Simulation summary

DFT-r2SCAN predicts that the (101) facet of Mg4Cu8Ge4SbTe15 (space group Cm) has a surface formation energy of 0.40 J m⁻².
DFT-PBEsol gives the (111) facet of OsNb2B2 (space group P4/mnc) a surface formation energy of 3.28 J m⁻².